At the r²SCAN (VASP) level, N on P's site at the intrinsic stacking fault on (111) in InP in F-43m (charge 0, relative to its site in the bulk) (remark: not checked against measurements) shows a relative energy of the site in a hexagonally stacked layer 0.4 Å from the fault centre towards the anion-terminated face of 0.001 eV, a site energy at 3.0 Å from the fault center toward the cation face (hexagonal stacking) of -0.006 eV, an E$_{site}$ (cubic stacking, 3.9 Å from the fault midplane toward the anion face) of 0.007 eV and an E$_{site}$ (cubic stacking, 10.7 Å from the fault midplane toward the anion face) of 0.001 eV.

According to r²SCAN+rVV10, a 6-atom W cluster on monolayer MoS2 (unreacted with the surface) (remark: this method missed its lab check; rests on an intact structure that is metastable against reacting with the surface) has an energy of the heaped or upright form less the flat-lying form of -3.32 eV.

At the r²SCAN on HSE06 geometries level, interstitial Ta in 4H-SiC in P63mc (4H polytype, charge 0, spin 1/2, about C3v symmetry, nucleus: Si with 4 C at 1.86 to 2.00 Å and 1 Ta at 2.47 Å, 2.47 Å from the atom with the most spin, mean of 3 alike) (remark: the isotropic part lacks core polarization) shows a ²⁹Si isotropic hyperfine coupling constant of 5.33 MHz and an A$_{dip}$(²⁹Si) (A∥ = A$_{iso}$ + 2A_dip) of -1.50 MHz.

According to LAK, half-Heusler MgPdSb (remark: not checked against measurements) has a total Fermi surface area, summed over both spins of 26.7 Å⁻², a v$_{F}$ (Fermi-surface average) of 9.31 ×10⁵ m/s and a density of states at the Fermi level of 0.395 states/(eV atom).

At the r²SCAN + SOC level, NiAs-type NiBi in P6$_{3}$/mmc, hexagonal (crystal structure from r2SCAN) shows a ballistic-limit conductance per cross-sectional area, current crossing the (0001) plane of 0.709 ×10¹⁵ S/m², a ballistic-limit conductance per cross-sectional area, current crossing the (10$\bar{1}$0) plane of 0.773 ×10¹⁵ S/m², a ballistic-limit conductance per cross-sectional area, current crossing the (11$\bar{2}$0) plane of 0.790 ×10¹⁵ S/m² and a ballistic-limit conductance per cross-sectional area, current crossing the (10$\bar{1}$1) plane of 0.748 ×10¹⁵ S/m².

At the optB88-vdW//rev-vdW-DF2 level, the reaction CH3N(CH)CHCHN(CH2)CH2* → CH3N(C)CHCHN(CH2)CH2* + H* on Ni-terminated δ-Ni2Si(100) (axes b < a < c) (remark: not checked against measurements) shows a reaction energy with each species adsorbed separately of 0.55 eV.

At the LAK on r²SCAN geometries level, an O atom (bonded to 1 In, 1 Ga and 1 Zn; 3.02 Å from the defect) at interstitial H (charge -1; as H on metal; nearest metals Zn at 1.7 Å, Zn at 1.8 Å, Ga at 2.2 Å, Zn at 2.9 Å and Zn at 3.1 Å) in amorphous In-Ga-Zn oxide (In:Ga:Zn = 1:1:2) (remark: such values missed their lab check; a learned potential made the glass; usually not the lowest form at this charge; includes a lasting rearrangement of the glass) shows an electric quadrupole coupling constant C_Q of the O-17 nucleus of 4.80 MHz.

According to harmonic transition-state theory on RPBE//rev-vdW-DF2, the reaction Ru(C6H6)(chd)* → Ru(cyclo[CH2CHCHCHCHCH])(C6H6)* + H* on Al-terminated RuAl(100) (chd: 1,3-cyclohexadiene) (remark: the barrier may be too low, as DFT didn't follow the whole path) has a log10 k$_{b}$ (s⁻¹ per site, unit coverages) at 300 °C of -2.5 and a log10 of the reactive sticking coefficient at 300 °C of -16.4.

At the PBEsol level, Mg replacing Cu at the (101)[010] STGB in θ-CuAl$_{2}$ (Γ = 1/0.92 atoms/nm²) (remark: not checked against measurements; a lower structure of the clean boundary exists) shows an E$_{seg}$ at the most stable segregation site, relative to a substitutional site in bulk CuAl$_{2}$ (negative if bound) of -0.23 eV.

According to r2SCAN, (0001) cleavage with Mg replacing Ru atoms at the fracture plane in Ru in P6$_{3}$/mmc, hexagonal (magnesium sheet concentration 3.95/nm², equivalent to 1 in every 4 primitive planar cells, neutral supercell, split at an interlayer distance of 2.13 Å) has a normal traction T$_{n}$ at rigid opening δ = 0.25 Å of 28.0 GPa, a normal traction T$_{n}$ at rigid opening δ = 0.45 Å of 33.9 GPa, a normal traction T$_{n}$ at rigid opening δ = 0.54 Å of 34.4 GPa, a normal traction T$_{n}$ at rigid opening δ = 0.65 Å of 33.9 GPa, a normal traction T$_{n}$ at rigid opening δ = 0.9 Å of 30.0 GPa and a normal traction T$_{n}$ at rigid opening δ = 1.4 Å of 18.9 GPa.

At the DD-PBE0 on HSE06 geometries level, the complex formed by a substitutional B impurity at the Si site and a substitutional Ge impurity at the Si site (BSi–GeSi) in α-quartz SiO$_{2}$ (charge +1, spin 1, about C1 symmetry, nucleus: O with 2 Si at 1.59 to 1.63 Å, 2.6 Å from the atom with the most spin) (remark: HSE06, which gave the structure, may spread the hole too far) shows a ¹⁷O A$_{iso}$ of -2.79 MHz, an anisotropic part b of the ¹⁷O hyperfine interaction (A∥ = a$_{iso}$ + 2b) of -3.58 MHz, a C$_{Q}$(¹⁷O) of -5.75 MHz and a spin-up minus spin-down electron count in the atom's Voronoi cell of 0.035 electrons.

According to scalar-relativistic r²SCAN, a pair of neutral Na and Mg atoms in vacuum (lowest electronic state found, positive when Mg carries the partial positive charge) has a μ(R = 2.4 Å) of -1.19 D, a μ(R = 2.6 Å) of -1.38 D, a μ(R = 2.8 Å) of -1.49 D and a μ(R = 3 Å) of -1.53 D.